Computed values

formula; symmetry; case; theory; remark; result
In-Ga-Zn oxide (amorphous, 1:4:1 metal atomic ratio); -; "O atom (bonded to 3 Ga and 1 Zn; to 3 Ga without the defect; 3.18 Å from the defect) at an O vacancy holding one H (charge +1; as H on metal; the missing O was bonded to 1 In, 1 Ga and 1 Zn; nearest metals Ga at 1.9 Å, In at 2.1 Å, Zn at 2.2 Å, Ga at 3.5 Å and Zn at 3.6 Å)"; LAK on r²SCAN geometries; "such values missed their lab check; a learned potential made the glass; the sign means little, as η is near 1"; quadrupole coupling C_Q of ¹⁷O -1.91 MHz
α-quartz silicon dioxide; -; P-O pair (P_Si–O_i), total spin moment of 1 μB in the 0 charge state and 0 μB in the -1 charge state, with a metastable structure in the 0 charge state; HSE06; such values missed their lab check; "emission width at 0 K (electron capture at charge 0) 0.68 eV; emission width at 0 K (hole capture at charge -1) 0.64 eV"
aqueous conversion of [Sc(C6H5O7)(OH)(H2O)3]⁻ (distorted capped trigonal prismatic, singlet, ligand bound by 1 alcohol OH and 2 carboxyl O, protonated at coordinated alcohol O) to [Sc(C6H5O7)(OH)(H2O)2]⁻ (octahedral, singlet, ligand bound by 1 alcohol OH and 2 carboxyl O, protonated at coordinated alcohol O); -; "balanced by liquid water; ligand, in any protonation state: citrate"; PBE0-D3(BJ)/SMD//B3LYP-D4 with no outer waters; not checked against measurements; standard Gibbs energy change at 25 °C -18.1 kJ/mol
F_O defect in a-Ga-Zn-O (Ga/Zn = 5/1); -; on a threefold-coordinated O site with Ga neighbors at 1.83, 1.86 and 1.93 Å in the pristine host; r2SCAN; "a learned potential made the glass; not checked against measurements; one site in one model"; Fermi level, counted upwards from the conduction band minimum, at which the ion takes two electrons and parts into a neutral O vacancy and a distant ion (charge +1) 0.16 eV
F⁻ attack on a Sc(OH)2(H2O)-OSc(OH)2(H2O) cluster representing Sc2O3 with Sc–O bond rupture in aqueous medium; -; 3 additional explicit waters, etchant concentration 1 mol/L, via initial coordination of the entering group to the metal; LC-ωPBE-D3(BJ)/SMD//B3LYP-D4; "this method missed its lab check; includes the metal's uptake of water; the metal may hold too few waters; forms with a further bridge, which can be much lower, were left out"; "Gibbs energy of the reactant complex relative to the separated reactants (25 °C) -40.1 kJ/mol; Gibbs energy of the first transition state relative to the separated reactants (Sc-F forms, 25 °C) -14.6 kJ/mol; Gibbs energy of the second transition state relative to the separated reactants (Sc-O breaks and H transfer, 25 °C) -38.0 kJ/mol; Gibbs energy of the product complex relative to the separated reactants (25 °C) -43.3 kJ/mol"
ordered Hf0.5Zr0.5O2; Pc; Al-Y pair (Al_Zr–Y_Zr), polar orthorhombic phase, Hf and Zr in alternate (001) planes, charge -1, spin 1/2, about C1 symmetry, nucleus: Al with 6 O at 1.91 to 2.01 Å, part of the defect, 1.91 Å from the atom with the most spin; HSE06; this charge is never the stable one; "quadrupole coupling eQVzz/h of ²⁷Al -3.99 MHz; field-gradient asymmetry η 0.73; net spin on the atom (in its Voronoi cell) -0.010 electrons; net s spin on the atom (in its PAW sphere) -0.003 electrons; net p spin on the atom (in its PAW sphere) -0.005 electrons; net d spin on the atom (in its PAW sphere) -0.001 electrons"
zinc(II) sulfide (ZnS); P63mc; cleavage along the (0001) plane, wurtzite structure, stepped cleavage in a 7.62 × 7.62 Å surface cell at 60°; PBEsol on rescaled r²SCAN geometries; "not checked against measurements; may depend on the slab's thickness"; relaxed work of separation (both faces together, for the lowest structure found in r2SCAN) 1.46 J/m²
transition state for conversion of Pt(NH2)2F4 and NH3 into Pt(NH2)3F3 and HF by homogeneous vapor-phase protonolysis; -; on the singlet surface; ωB97X-D3(BJ); -; "magnitude of the imaginary frequency 574 cm-1; total Hirshfeld charge on the first reactant's atoms -0.23 e"